LAK on r²SCAN geometries predicts that an O atom (bonded to 2 In and 1 Zn; 3.55 Å from the defect) at an O vacancy holding one H (charge -1; as H on metal; the missing O was bonded to 2 In and 2 Zn; nearest metals Zn at 1.8 Å, In at 2.0 Å, In at 2.3 Å, Zn at 2.4 Å and Zn at 3.3 Å) in In-Zn-O in the amorphous phase (In:Zn at. ratio 1:3) (remark: such values missed their lab check; a learned potential made the glass; it may ionize in a larger cell; metals trap two of the electrons, and in HSE06 such forms are almost never as stable as charge +1) has a C_Q(¹⁷O) of 4.49 MHz.